Simulation summary

rutile SnO2 in P42/mnm, interstitial Ga, in the lowest form on its migration path; HSE06 (remark: not checked against measurements); trace of the relaxation volume tensor for q = +3, EF at the VBM: 10.2 Å3; trace of the relaxation volume tensor for q = +3, EF at the CBM: 36.6 Å3